Simulation summary

1. gas-phase dissociative electron attachment e⁻ + HfF3(NMe2) → HfF2(NMe2) + F⁻: r2SCAN-D4//ωB97X-D3(BJ) (remark: not checked against measurements) E<sub>th</sub> (thermochemical, 0 K) 3.54 eV
2. p(2×2) asymmetric-dimer reconstruction of clean Si(100), Al atom (bonded to O and 2 C, and to Si of the surface) of intact adsorbed AlMe2(OiPr), coverage 0.85 × 10¹⁴ cm⁻²: r2SCAN on r2SCAN+rVV10 geometries (remark: at best metastable, as a reacted form is lower) ground-state QTAIM charge of Al 2.24 e, Bader charge of Al with the core hole (hole charge included) 1.89 e, increase in the adsorbate's Bader electron population with the core hole (an overestimate of the charge transfer) 0.79
3. defect complex of an oxygen vacancy and an added nitrogen atom near the a-Al<sub>2</sub>O<sub>3</sub>/a-In<sub>3</sub>GaZn<sub>2</sub>O<sub>8</sub> heterointerface, 2.6 Å into the a-In<sub>3</sub>GaZn<sub>2</sub>O<sub>8</sub> from interface 1: DFT-HSE06 (remark: one site in one model; the defect moves or rebonds away from this site; a lower structure may be missing; includes a wider rearrangement of the stack; not checked against measurements) ΔE of the passivation reaction with N<sub>2</sub> molecules as reference, E<sub>F</sub> = midgap of a-In<sub>3</sub>GaZn<sub>2</sub>O<sub>8</sub> (ΔE < 0 exothermic) 2.38 eV, reaction energy of passivation by NH<sub>3</sub> with release of 3/2 H<sub>2</sub>, Fermi level at midgap of amorphous In<sub>3</sub>GaZn<sub>2</sub>O<sub>8</sub> (negative = exothermic) 3.49 eV
4. Σ11 (332)[1-10] symmetric tilt grain boundary in CsCl-type IrAl: RPBE (remark: not checked against measurements) interfacial work of separation 2.91 J/m2
5. atomic Cl adsorbed on fluorinated monoclinic ZrO2(001), with 7.5 bridging F per nm², coverage 0.93 per nm²: rev-vdW-DF2//r2SCAN+rVV10 (remark: not checked against measurements) energy of adsorption, negative when adsorption is favorable -1.09 eV, adsorption energy E<sub>ads</sub>, with ½ E(Cl<sub>2</sub>) as the adsorbate reference 0.32 eV
6. hydroxylated α-Al<sub>2</sub>O<sub>3</sub>(0001) termination with 15.3 μ-OH/nm², C atom (in C13H17HfO; bonded to 3 H and C; C-C 1.49 Å) of the adsorbed product of the step O-H* + Hf(MeCp)2Me(OMe) → O-Hf(MeCp)2(OMe)* + CH4, coverage 0.73 × 10¹⁴ cm⁻²: r2SCAN ΔSCF on r2SCAN+rVV10 geometries (remark: its lab check passed, but had no case like this; the product may have lower forms) C 1s core-electron binding energy (CEBE) from the adsorbate-free substrate's vacuum level on a scale anchored to one measured line 288.52 eV
7. tantalum monophosphide (TaP) (I4<sub>1</sub>md, No. 109), slip along [100] on the (010) plane, interplanar spacing 1.66 Å at the slip plane: LDA on r2SCAN geometries (remark: not checked against measurements) γ<sub>us</sub> (normal relaxation only) 2988 mJ/m²
8. aluminium arsenide (AlAs) (F-43m, No. 216), shear plane (111), shear direction [1-10], remaining stresses zero: DFT-r2SCAN ΔV/V<sub>0</sub> at shear strain γ = 1.4% 0.0 %, ΔV/V<sub>0</sub> at shear strain γ = 3.5% 0.0 %, ΔV/V<sub>0</sub> at shear strain γ = 7% -0.1 %, ΔV/V<sub>0</sub> at shear strain γ = 10.5% -0.3 %, ΔV/V<sub>0</sub> at shear strain γ = 14% -0.6 %, ΔV/V<sub>0</sub> at shear strain γ = 17.5% -1.0 %
9. amorphous indium zinc oxide with an atomic In:Zn ratio of 1:3, Zn atom (bonded to 3 O; to 4 O without the defect; 2.29 Å from the defect) at an O vacancy (charge 0; the missing O was bonded to 4 Zn; nearest metals Zn at 1.5 Å, Zn at 1.9 Å, Zn at 2.2 Å, Zn at 2.3 Å and Zn at 3.3 Å): DFT-r2SCAN (remark: not checked against measurements; a learned potential made the glass; includes a lasting rearrangement of the glass; with the core hole its sign may differ) Zn 1s BE shift (initial state only) vs. mean Zn BE of the defect-free film 0.62 eV, ΔE<sub>B</sub>(Zn 1s, initial state) with respect to the same site in the defect-free cell 0.76 eV
10. hydrogen interstitial (H_i) in amorphous Ga-Zn oxide with Ga:Zn = 1:1, 162-atom cell, configuration 6, Fermi energy at the conduction band edge, ½H<sub>2</sub> reference: DFT-HSE06 (remark: a learned potential made the glass; the activation energy is too high, to judge by measurements) ΔE<sub>f</sub>(min) + ΔE<sub>m</sub>(long-range) for charge state +1 0.92 eV
11. gallium(III) nitride (GaN) (P6<sub>3</sub>mc, No. 186), wurtzite-type, sheared along [11-2-3] on (11-22) with the remaining stresses relaxed to zero: DFT-PBEsol true shear stress at a shear strain of 1.4% 1.72 GPa, true shear stress at a shear strain of 3.5% 4.29 GPa, true shear stress at a shear strain of 7% 8.51 GPa, true shear stress at a shear strain of 10.5% 12.4 GPa, true shear stress at a shear strain of 14% 15.9 GPa, true shear stress at a shear strain of 17.5% 18.7 GPa
12. polar orthorhombic (Pca21) ZrO<sub>2</sub> with 12.5% Ce on the cation sites, the dopants clustered on neighbouring sites, fully relaxed (zero stress), Zr<sub>28</sub>Ce<sub>4</sub>O<sub>64</sub> supercell, single ferroelectric domain, Voigt axes 1 ∥ long lattice vector and 3 ∥ P counted from fluorite: DFT-r2SCAN (remark: not checked against measurements) piezoelectric stress constant e33 -1.57 C/m2, piezoelectric stress constant e31 -1.77 C/m2, piezoelectric stress constant e32 -1.83 C/m2, piezoelectric stress constant e15 -0.22 C/m2, piezoelectric stress constant e24 0.72 C/m2
13. polar Pca2₁ Hf<sub>0.5</sub>Zr<sub>0.5</sub>O<sub>2</sub> containing Ga on 6.25% of cation sites together with compensating O-site vacancies on 1.56% of O sites, (111)-oriented film, ε = 0% (biaxial), one Hf<sub>15</sub>Zr<sub>15</sub>Ga<sub>2</sub>O<sub>63</sub> special quasirandom structure, monodomain, x1 along the long cell axis, x3 along P referenced to fluorite: DFT-r2SCAN (remark: not checked against measurements) piezoelectric stress constant e33 -1.18 C/m2, piezoelectric stress constant e31 -1.85 C/m2, piezoelectric stress constant e32 -1.62 C/m2, piezoelectric stress constant e15 -0.31 C/m2, piezoelectric stress constant e24 0.87 C/m2
14. amorphous HfO<sub>2</sub> with 6.7×10¹⁴ OH/cm², reaction O-H* + MoCl5 → O-MoCl4* + HCl at a full inhibitor layer of acetylacetone (enol) (bound by Hacac + OH* → C5H7O2* + H2O; 3.3 per nm²), less one molecule per cell,, surface cell area 1.19 nm²: HSE06-D3(BJ)//r2SCAN+rVV10 (remark: not checked against measurements; its electronic state is in doubt; one patch of a glass that a learned potential made) ΔE‡ (from the adsorbed state) 0.22 eV
15. aqueous cleavage of the Ge-O bond of GeF3-OSiH3 (a cluster model of SiGe's oxide) by H2O2 (keeping its O-O bond), plus 3 explicit H2O, etchant conc. 1 M, proceeding associatively: r2SCAN-D4/SMD//B3LYP-D4 (remark: this method missed its lab check; the change with temperature is unreliable) decadic logarithm of the Eyring–Polanyi rate per bond in s⁻¹ at 80 °C with etchant at 1 mol dm⁻³ 6.1
16. gas-phase ion-pair formation e⁻ + SbH2(tBu) → SbH2⁻ + tBu⁺ + e⁻: ωB97M-V//ωB97X-D3(BJ) (remark: not checked against measurements) E<sub>th</sub> (thermochemical, 0 K) 7.33 eV